| crystal | system | theory | remark | result |
|---|---|---|---|---|
| N in place of one Ta atom 0.6 Å below the N-terminated ε-TaN(10-11) surface | N moves off-site on relaxation | rev-vdW-DF2 | metastable, as the impurity lies over 1 eV lower away from the site | N height above the topmost atoms of the clean surface 0.56 Å; off-centre displacement of the nitrogen atom 2.07 Å; distance d(N–N) to the nearest N 1.25 Å; N Bader charge -0.41 e; maximum host-atom displacement Δr_max 0.21 Å |
| N in place of one Si atom 0.4 Å below the Si-terminated ZrSi2(021) surface | axes c < a < b, N relaxes off the site | rev-vdW-DF2 | - | N height above the topmost atoms of the clean surface 0.08 Å; off-centre displacement of the nitrogen atom 2.22 Å; distance between N and the closest Si atom 1.76 Å; distance between N and the closest Zr atom 2.13 Å; N Bader charge -1.74 e; maximum host-atom displacement Δr_max 0.18 Å |